DFT results

r2SCAN+U gives tetragonal MnV2O4 [No. 88] a mass density of 4.72 g/cc and an energy above the convex hull of competing phases of -60 meV atom⁻¹. In the lab, MnV2O4 (cubic spinel, Fd-3m) shows a density of 4.76 g/cm³ (pycnometry).
r2SCAN meta-GGA gives Ag7ZrF15 [No. 8] a mass density of 5.68 g/cc, an energy above the convex hull of competing phases of 19 meV atom⁻¹ and a cohesive energy (E_coh) of 3.56 eV/atom.